DFT results

compound	symmetry	case	method	remark	result
hydroxylated α-cristobalite SiO2(101) surface with a single-silanol density of 4.9 OH/nm²	-	etch step (*O)3SiF + H2O(g) → (*O)2SiF(OH) + *OH (H2O breaking the Si-O back bond), 1.63 nm² supercell	r2SCAN+rVV10	not checked against measurements	adsorption energy of the unreacted molecule (negative = exothermic) -0.69 eV; energy of the product relative to the separated reactants 0.41 eV; minimum ΔE_rxn over the sites sampled (separated reactants → product) -0.19 eV
B-doped wurtzite AlN with B on 16.7% of cation sites	-	(0001) epitaxial film, -2% biaxial strain, alloy modeled by one Al40B8N48 SQS	r2SCAN+rVV10	not checked against measurements	unit-cell dimension a 2.958 angstrom; lattice constant c 4.902 angstrom
wet-etch step in which aqueous HF2⁻ breaks the Ge-O bond of the SiGe oxide model Ge(OH)3-OSi(OH)3	-	explicit solvation by 3 further H2O, 1 mol dm⁻³ etchant, by an associative mechanism	ωB97M-V/SMD//B3LYP-D4	this method missed its lab check	electronic energy of the entrance-channel complex relative to the separated-reactant asymptote -75.7 kJ/mol; electronic energy of the first saddle point (Ge–F bond formation) measured from the separated reactants -64.6 kJ/mol; electronic energy of the intermediate (IM, adduct) relative to the separated-reactant asymptote -89.8 kJ/mol; electronic energy of the second transition state (Ge–O bond breaking with hydrogen transfer) with respect to the isolated reactants -66.3 kJ/mol; electronic energy of the exit-channel complex relative to the separated-reactant asymptote -103.6 kJ/mol
AlFI(ads) → AlF(ads) + I(ads) on NiAl(110) with mixed Al/Ni termination	-	-	rev-vdW-DF2	this method missed its lab check	forward barrier Ea,fwd, referenced to the adsorbed reactant 0.15 eV
α-gallia	No. 167	molybdenum at the gallium position, net charge +3 e	HSE06	-	nearest-neighbor Mo–O distance (3 O atoms) 1.79 angstrom; Mo–O bond-stretching force constant (3 nearest O neighbours) 22.6 eV/Å²; Mo–O distance (4th to 6th nearest O atoms) 2.05 angstrom; k_stretch(Mo–O) for the 4th–6th nearest O 3.2 eV/Å²
the reaction CH3CH2CH2CH2* → CH3CH2CH2CH* + H* on Ir(211)	-	-	optB88-vdW//rev-vdW-DF2	not checked against measurements	reaction energy with each species adsorbed separately -0.53 eV
Al0.83Sc0.17N in the NaCl (B1) structure containing 16.7% indium on the metal sites	-	σ = 0, single SQS configuration, Al32Sc8In8N48	r2SCAN+rVV10	-	effective CN of N 5.6; mean bond length around N 2.100 angstrom
amorphous In-Ga-Zn-O (In:Ga:Zn = 3:2:1)	-	In atom (with a share of the trapped electrons; neighbours O at 2.20, 2.22, 2.23, 2.41 and 2.61 Å; nearest metal Ga at 2.82 Å; 6.3 Å from the defect) at an O vacancy holding one H (charge -1; as H on metal; the missing O was bonded to 3 In and 1 Ga; nearest metals Ga at 2.0 Å, In at 2.3 Å, In at 2.3 Å, In at 2.8 Å and Zn at 3.5 Å)	HSE06 ΔSCF on r2SCAN geometries	not checked against measurements; a learned potential made the glass; it may ionize in a larger cell; metals trap two of the electrons, and in HSE06 such forms are almost never as stable as charge +1; includes a lasting rearrangement of the glass; without the cell's charged background, about 0.2 eV higher per unit of positive charge	EB(In 3d) − ⟨EB(In 3d, defect-free film)⟩ -0.99 eV
gaseous Zr(NH2)2(NMe2)2	-	name: diamidobis(dimethylamido)zirconium	binary-encounter-Bethe (BEB) theory on Hartree-Fock orbitals with an ωB97M-V threshold	not checked against measurements; Hartree-Fock's electronic state may differ from DFT's	total electron-impact ionization cross section at 50 eV 23.5 Å²; total electron-impact ionization cross section at 70 eV 25.1 Å²; total electron-impact ionization cross section at 100 eV 24.6 Å²; total electron-impact ionization cross section at 200 eV 19.7 Å²; total electron-impact ionization cross section at 500 eV 11.6 Å²; total electron-impact ionization cross section at 1000 eV 7.07 Å²
Te-doped 3C-SiC (F-43m) with 6.25% of the C sites substituted (3.0×10²¹ cm⁻³)	-	periodically doped with neutral impurities, r2SCAN cell parameters from before doping, excluding SOC	TASK on r2SCAN geometries	not checked against measurements	Bloch spectral weight of the unfolded band at the Fermi level EF 65 %; Te band character at EF 7.4 %; pre-doping band weight on the replaced atom at EF 1.4 %
gas-phase dissociation MoMeF2⁺ → MoMeF + F⁺	-	-	ωB97M-V//ωB97X-D3(BJ)	not checked against measurements	energy change on dissociation at 0 K 14.41 eV
non-crystalline SiOₓ of composition x = 1.75 (Si40O70 cell)	-	reaction Si-O + H2O → Si-OH + H-O of one molecule with one Si-O bond, one site chosen for a low-lying TS, d(Si–O) = 1.63 Å, ∠Si–O–Si = 137°, 4 O on the attacked Si, 2 Si on the leaving O	PBE0-D3(BJ) on r2SCAN+rVV10 geometries	not checked against measurements; the glass is a bond-switching model	E(pre-reaction complex) − E(empty glass) − E(free molecule) -0.44 eV